Calculated properties

* self-trapped holes (a peroxide at charge +2) in amorphous InGaZnO4 (cooled at 270 K/ps), on atoms within a few Å of an O site at the top of the valence band, originally bonded to Zn at 1.94 Å, Zn at 1.99 Å, Zn at 2.00 Å, In at 2.22 Å: DD-PBE0 (remark: a learned potential made the glass; not checked against measurements, and a related check on crystals missed; a single hole may be bound too weakly; one site in one model; includes a lasting rearrangement of the glass) (2+/+) CTL below the CBM 1.41 eV, (+/0) CTL below the CBM 1.97 eV, (2+/+) CTL above the VBM 2.18 eV, (+/0) CTL above the VBM 1.61 eV
* Nb (Im-3m), interstitial F at the 1/2⟨111⟩ 71° mixed dislocation, Burgers vector 1/2⟨111⟩, line along ⟨111⟩, glide plane (110), one defect per 8.5 Å of line: RPBE on PBEsol geometries (remark: the same calculation in r2SCAN missed its lab check in other metals) defect–dislocation interaction energy, with attraction counted as positive 0.68 eV
* SiO$_2$ on strained Si$_{0.5}$Ge$_{0.5}$(001), lattice-matched in-plane to Si, Si dangling bond (backed by two Si and one Ge, a centre of the Pb family) near the interface, 0.9 Å into the Si0.5Ge0.5 from interface 1, total charge 0, reaction: Si-F + H2O → Si-OH + HF: r2SCAN (remark: one path at one site in one model; the reactants have a lower arrangement; only H's modes are counted, with one too many at the saddle; not checked against measurements) ΔZPE of the forward barrier for H -0.093 eV, ZPE correction to E$_a$,fwd with D in place of H -0.066 eV, ΔE$_{ZPE}$,rev (H) -0.067 eV, zero-point vibrational energy correction to the reverse activation barrier, deuterium isotope -0.047 eV, zero-point vibrational energy (ZPVE) correction to the energy of reaction, with H -0.026 eV, reaction-energy shift from zero-point motion for ²H -0.018 eV
* monoclinic zirconia (P2$_1$/c, monoclinic), complex of zirconium-site silicon and zirconium-site niobium, charge 0, spin 1/2, about C1 symmetry, nucleus: Nb with 7 O at 2.00 to 2.51 Å, part of the defect and with the most spin: r2SCAN on HSE06 geometries (remark: not checked against measurements) ⁹³Nb quadrupolar coupling constant (C$_Q$) 96.3 MHz
* non-crystalline In–Ga–Zn oxide with [In]:[Ga]:[Zn] = 2:1:3, O atom (bonded to 1 In, 1 Ga and 1 Zn at 1.86 to 2.08 Å), defect-free, quenched sample 5: r2SCAN with semicore states (remark: such values missed their lab check; a learned potential made the glass) NQCC C_Q for ¹⁷O 5.12 MHz
* gas-phase oxidative-addition pathway from Ir(CH$_2$CHCH$_2$)(CO)$_3$ + N$_2$H$_4$ to Ir(CH$_2$CHCH$_2$)(NH$_2$)$_2$(CO)$_3$: PW6B95-D3(BJ)//ωB97X-D3(BJ) (remark: the same calculation in ωB97M-V missed its lab check on transition metals' reaction enthalpies) enthalpy of reaction at 298 K -15.6 kJ mol⁻¹
* alpha-quartz SiO2 (P3221), Hf on Si's site next to Hf on Si's site, charge +1, spin 1/2, about C1 symmetry, nucleus: O with 2 Hf at 2.08 to 2.14 Å, with the most spin: r2SCAN on HSE06 geometries nuclear quadrupole coupling constant of ¹⁷O -13.8 MHz, ∫(ρ↑ − ρ↓) dV over the atom's Voronoi cell 0.817 electrons
* Al-doped Σ9 (114)[1-10] symmetric tilt grain boundary in bcc W, one solute atom per 0.85 nm²: r2SCAN (remark: not checked against measurements) segregation energy to the free surface, referenced to a substitutional solute in bulk W, without solute migration to another surface site after cleavage (negative favours segregation) -1.88 eV
* 4H-silicon carbide (P6$_3$mc, hexagonal), complex of the silicon vacancy and carbon-site boron, on the hexagonal site of Si and the quasi-cubic site of C, net spin 2 μB at charge -1 and 1 μB at charge -2: DD-r2SCAN (remark: the same atoms are lower as another defect; the carrier changes its orbital on the way; such barriers missed their lab check, and real ones can be far lower) Marcus barrier for conduction-band electron capture by the -1 charge state 0.23 eV
* germanium vacancy close to the interface between SiO$_2$ and Si$_{0.75}$Ge$_{0.25}$(110) strained to the Si lattice constant, 8.7 Å into the Si0.75Ge0.25 from interface 1, at a site bonded to 2 Ge + 2 Si: HSE06 (remark: one site in one model) total spin magnetization in charge state +1 1 Bohr magnetons, d(Ge–Ge), shortest across the vacancy in the +1 charge state 3.29 Å, Hirshfeld spin population of the most spin-polarized atom, Si, charge state +1 0.45 Bohr magnetons
* 4H-SiC (P63mc) with Be on 6.25% of the C sites (3.0×10²¹ cm⁻³), periodic array of neutral dopants, site beside 4 Si (quasi-cubic), at the undoped r2SCAN lattice, site symmetry 3m: r2SCAN (remark: not checked against measurements; another form is close in energy, and other methods may prefer it; the moment in the relaxation may come from a coarse k-mesh) total magnetic moment per dopant 0.63 Bohr magnetons
* CH$_3$ on hfac-precovered (2.2 nm⁻²) Al-terminated θ-CuAl$_2$(001), 1.83 nm² cell, hfac: hexafluoroacetylacetonate: RPBE//rev-vdW-DF2 (remark: the same calculation in rev-vdW-DF2 missed its lab check on clean surfaces; the surface itself rearranges; the layer rearranges into a lower form than its reference; the search may have missed a lower arrangement of the layer; the clean surface's cell may differ in width) change in adsorbate binding energy from the clean surface (positive = weakened, negative = strengthened) 0.24 eV
* wz-CdS (P6_3mc) with 2.78% In substitution on the Cd sublattice, 5.5×10²⁰ cm⁻³, periodic array of neutral dopants, at the undoped r2SCAN+rVV10 lattice, no spin-orbit coupling: TASK on r2SCAN geometries (remark: not checked against measurements) no. of mobile electrons per dopant atom 1
* trimolybdenum silicide (Pm-3n, cubic), Br bound to the Mo vacancy: r2SCAN (remark: not checked against measurements; the small cell strains the interstitial, raising its energy) common logarithm of the vacancy content per matrix atom that puts half of the Br in Br–vacancy complexes at 100 °C -99.1, common logarithm of the vacancy content per matrix atom that puts half of the Br in Br–vacancy complexes at 400 °C -55.3, common logarithm of the vacancy content per matrix atom that puts half of the Br in Br–vacancy complexes at 800 °C -35.0
* wurtzite gallium nitride (P6$_3$mc, hexagonal), complex of gallium-site zinc and gallium-site indium, charge 0, spin 1/2, about Cs symmetry, nucleus: N with 3 Ga at 1.94 to 1.95 Å and 1 Zn at 2.13 Å, with the most spin: PBEsol on HSE06 geometries a$_{iso}$(¹⁴N) 8.08 MHz, dipolar hyperfine coupling T of ¹⁴N (A∥ = A$_{iso}$ + 2T) 10.3 MHz, ¹⁴N NQCC 0.81 MHz, ∫(ρ↑ − ρ↓) dV over the atom's Voronoi cell 0.216 electrons
* clean InP(110), reaction PH2C(CH3)3(g) → PHC(CH3)3* + H* (dissociative adsorption; PHC(CH3)3 goes to the In atom and H to the P atom) at two top atoms that face each other across a trough (bare In and bare P), 1.47 nm² cell: r2SCAN+rVV10 (remark: charges from the smooth valence density) total Bader charge of the incoming gas-phase atoms at the transition state -0.18 e, total Bader charge of the incoming gas-phase atoms with the products adsorbed -0.68 e
* O vacancy next to 2 substitutional La on 2 Hf sites near the amorphous SiO$_2$/monoclinic HfO$_2$(001) interface, 0.2 Å into the monoclinic HfO2 from interface 1: HSE06 (remark: one site in one model; shallow levels aren't counted; the defect moves or rebonds away from this site) equilibrium defect charge state for E$_F$ at the monoclinic HfO$_2$ VBM 0.00 e, charge state of lowest formation energy, Fermi level at the CBM of monoclinic HfO$_2$ -2 e
* fragmentation of adsorbed CHCHC into CHC and CH adspecies on Si-terminated Mo$_5$Si$_3$(110): r2SCAN+rVV10//rev-vdW-DF2 (remark: the same calculation in rev-vdW-DF2 missed its lab check) intrinsic activation energy of the surface step, from the adsorbed reactant 0.85 eV
* bixbyite yttrium oxide, complex of yttrium-site silicon and yttrium-site germanium, charge 0, C1 symmetry, local vibrational mode: the 4th highest of 4, mainly a stretch of O-Si: r2SCAN (remark: its lab check passed, but had no case like this) ²⁸Si→³⁰Si isotope shift of the harmonic frequency for the defect's Si atom -5.6 cm-1, ¹⁶O → ¹⁸O isotope shift of the harmonic frequency for an O atom 1.69 Å from the defect Si atom -21.4 cm-1
* 2H-molybdenum diselenide (P6$_3$/mmc, hexagonal), manganese interstitial defect: r2SCAN+rVV10 (remark: a lower state may be missing) number of unpaired spins in charge state +2 5, number of unpaired spins in charge state +1 4, number of unpaired spins in charge state -1 2, Mn local moment for q = +2 (PAW sphere) 4.29 Bohr magnetons, Mn local moment for q = +1 (PAW sphere) 4.08 Bohr magnetons, Mn local moment for q = -1 (PAW sphere) 3.22 Bohr magnetons
* bare Ir(111) slab, C atom (in C7H9; bonded to 3 C, and to Ir of the surface) of the adsorbed product of the step Ru(EtCp)2 → Ru(EtCp)* + EtCp*, coverage 0.98 per nm²: r2SCAN ΔSCF on r2SCAN+rVV10 geometries (remark: not checked against measurements; the product may have lower forms) core-level C 1s binding-energy shift (relative to C bonded to 3 C and Ru in gaseous Ru(EtCp)2, after adding the adsorbate-free surface's work function) -0.05 eV, initial-state part of the C 1s shift (relative to C bonded to 3 C and Ru in gaseous Ru(EtCp)2, after adding the adsorbate-free surface's work function) 2.29 eV, final-state (screening) part of the C 1s shift (relative to C bonded to 3 C and Ru in gaseous Ru(EtCp)2, after adding the adsorbate-free surface's work function) -2.34 eV
* gas-phase reaction [Ba(OMe)2]2 → 2 Ba(OMe)2: a collision-limit estimate on ωB97M(2)//PBE0-D3(BJ) (remark: not checked against measurements) upper bound on log10(k∞/s⁻¹) at 200 °C -3.6, upper bound on log10(k∞/s⁻¹) at 300 °C 0.4, upper bound on log10(k∞/s⁻¹) at 400 °C 3.2
* non-crystalline Co$_{50}$Ta$_{50}$, melt-quenched, begun with parallel moments: r2SCAN on PBEsol geometries (remark: some moments ended antiparallel, which may not be the lowest order; this functional tends to overestimate metals' moments; a learned potential made the glass) mean local moment magnitude 0.26 Bohr magnetons, largest magnitude of a site magnetic moment 1.58 Bohr magnetons
* 2H-aluminum nitride, nitrogen-site sulfur, net spin 0 μB at charge +1 and 1 μB at charge 0: r2SCAN (remark: from an extrapolated curve; such barriers missed their lab check, and real ones can be far lower) classical thermal barrier for electron capture from the 1D configuration-coordinate model, starting charge state +1 0.21 eV, Marcus barrier for conduction-band electron capture by the +1 charge state 0.21 eV, E$_b$ (Marcus), hole capture, q = 0 2.15 eV
* cuprous oxide (Pn-3m, cubic), complex of a hydrogen interstitial defect and the copper vacancy, charge 0, C3v symmetry, local vibrational mode: the highest of 5, mainly a stretch of O-H: r2SCAN (remark: may depend on the cell's size and k-points) KE(defect H)/KE(mode) 0.92, fractional contribution to the kinetic energy of the mode from one oxygen atom located 1.03 Å from the defect hydrogen 0.08, angular deviation from ⟨111⟩ of the motion of the hydrogen atom in the defect 0 deg
* vapor-phase Si$_2$H$_6$ addition to VOCl$_3$ producing V(SiH$_3$O)(SiH$_3$)Cl$_3$: ωB97X-D3(BJ) (remark: a species has a lower, rearranged form) length of the broken Si–Si bond at the product geometry 4.40 Å, Si–Si Mayer bond order in the product (cleaved bond) 0.00, newly formed V–Si bond distance in the product 2.50 Å, Mayer bond order between the newly bonded V and Si atoms in the product 0.74, newly formed Si–O bond distance in the product 1.68 Å, Mayer bond order between the newly bonded Si and O atoms in the product 0.93
* trinickel silicide (Pm-3m, cubic), site-exchange disorder, long-range order parameter 0.74, where 1 is ordered and 0 random, begun with parallel moments: r2SCAN on PBEsol geometries (remark: this functional tends to overestimate metals' moments) Fermi-level DOS per atom 0.58 states/(eV atom), ΔE per atom with respect to the ideal crystal 0.091 eV atom⁻¹
* H interstitial in amorphous In-Ga-Mg-O (In:Ga:Mg = 1:1:1), 154-atom sample no. 1, Fermi level at the conduction band minimum, against ½H2: r2SCAN (remark: a learned potential made the glass; the activation energy is too high, to judge by measurements on In-Ga-Zn oxides; corrected for the glass's own relaxation) E$_f$ + E$_m$ (lowest formation energy, long-range migration barrier), q = +1 0.50 eV
* non-crystalline In–Ga–Zn oxide with [In]:[Ga]:[Zn] = 3:1:1, O atom (bonded to 1 In, 1 Ga and 1 Zn; 3.72 Å from the defect) at an O vacancy with one H 3.6 Å away (charge -1; as H on metal; the missing O was bonded to 2 In and 1 Zn; the metals nearest to the vacant site are In at 1.6 Å, In at 2.1 Å, In at 2.2 Å, Zn at 2.6 Å and Zn at 3.1 Å): LAK on r2SCAN geometries (remark: such values missed their lab check; a learned potential made the glass; it may ionize in a larger cell; metals trap two of the electrons, and in HSE06 such forms are almost never as stable as charge +1) NQCC C_Q for ¹⁷O 3.93 MHz
* iPrOH adsorbed on fluorinated anatase TiO2(101), with 5.2 terminal F and 5.2 bridging F per nm², coverage 0.86 per nm², intact: HSE06-D3//r2SCAN+rVV10 (remark: not checked against measurements) binding energy to the surface (negative if bound) -0.58 eV
* non-crystalline In–Ga–Zn oxide with [In]:[Ga]:[Zn] = 1:2:1, In atom (neighbours O at 2.10, 2.15, 2.15, 2.18, 2.20 and 2.27 Å; nearest metal In at 3.17 Å; 4.59 Å from the defect) at an O vacancy holding one H (charge 0; as H on metal; the missing O was bonded to 1 In, 2 Ga and 1 Zn; nearest metals Ga at 1.8 Å, In at 1.9 Å, Zn at 2.6 Å, Ga at 2.6 Å and In at 3.6 Å): HSE06 on r2SCAN geometries (remark: not checked against measurements; a learned potential made the glass; this method's Ga and In couplings were 30 to 70% too small in two measured radicals; the isotropic part lacks core polarization; this form is never the stable one in HSE06) a$_{iso}$(¹¹⁵In) 80.2 MHz, principal hyperfine parameter A$_{ii}$ of ¹¹⁵In (smallest in magnitude) 77.0 MHz, principal hyperfine parameter A$_{ii}$ of ¹¹⁵In (second largest in magnitude) 77.4 MHz, ¹¹⁵In hyperfine interaction along the principal axis of strongest coupling 86.2 MHz
* monoclinic hafnium oxide, oxygen-site selenium, charge -1, spin 1/2, on the O site with 3 Hf at a mean 2.08 Å, about C1 symmetry, nucleus: Hf with 7 O at 2.05 to 2.27 Å, 5.53 Å from the atom with the most spin: HSE06 (remark: hardly checked against measurements for such a metal; the orbital term is left out, and may be large; the isotropic part lacks core polarization) ¹⁷⁷Hf principal hyperfine coupling constant (smallest in magnitude) 10.2 MHz, hafnium-177 hyperfine interaction tensor eigenvalue with the middle absolute value 10.9 MHz, principal component of A(¹⁷⁷Hf) with the largest absolute value 11.2 MHz